HISS predicts that the (001) surface of Zr4TaN4 in I4/m (6.9 Å film) has a N(E) within ~0.2 eV of EF of 0.367 states/eV per atom.

r2SCAN+rVV10 predicts that the (110) surface of Ru2NiAl3 in P4/mmm (8.4 Å film) has a N(E) within ~0.2 eV of EF of 0.699 states/eV per atom.